rev-vdW-DF2 gives Ag_Al in NiAl(100) (Al termination, depth 5.7 Å) a height of Ag above the clean surface's top atoms of -5.69 Å, a displacement of Ag from the lattice site of 0.04 Å, a distance from Ag to the nearest Ni of 2.60 Å, a distance from Ag to the nearest Al of 2.84 Å, a Bader charge of Ag of -0.44 e and a largest displacement of a host atom of 0.15 Å.